[HSE06-D3(BJ)//r2SCAN+rVV10] H-terminated Si(100)-(2×1), one H per dimer atom, etch step (*Si)2SiCl2 + Cl2(g) → (*Si)SiCl3 + *SiCl (Cl2 breaking the Si-Si back bond; once the site has reacted with 1 HCl), simulation cell with a 1.18 nm² cross-section parallel to the surface (remark: not checked against measurements): adsorption energy before reaction (negative if bound) = -0.27 eV, energy of the product relative to the separated reactants = -2.06 eV, energy change of reaction from isolated reactants to product, best site found = -2.45 eV
[r2SCAN+rVV10] α-cristobalite SiO2(101) with 4.9 single silanols per nm², etch step (*O)2TiF2 + H2O(g) → (*O)TiF2(OH) + *OH (H2O breaking the Ti-O back bond; once the site has reacted with 1 HF; Ti in place of the reacting Si atom; the site also has a dative bond to *OH), 1.63 nm² cell (remark: not checked against measurements): reactant adsorption energy (negative if bound) = -0.78 eV, energy change on forming the product from the separated reactants = -0.02 eV
[HSE06-D3(BJ)//r2SCAN+rVV10] otherwise H-covered Si(001)-2×1, reaction AsH2C(CH3)3(g) → AsHC(CH3)3* + H* (dissociative adsorption) at the two atoms of one dimer (bare Ge and bare Ge), 2.36 nm² cell (remark: not checked against measurements): adsorption energy before reaction (negative if bound) = -1.47 eV, E(product) − E(separated reactants) = -2.29 eV
[rev-vdW-DF2//r2SCAN+rVV10] bare AlN(10-10) surface, reaction Mg(C5H5)2(g) → MgC5H5* + C5H5* (dissociative adsorption; MgC5H5 goes to the N atom and C5H5 to the Al atom) at two bonded surface atoms (bare Al and bare N), cell cross-section 1.23 nm² parallel to the surface (remark: not checked against measurements; crowded by its periodic images): adsorption energy before reaction (negative if bound) = -3.23 eV